First-principles data

Within r2SCAN+rVV10, InGaAl2Cl8 (P-3m1) is found to have a V/N of 33.5 A^3/atom.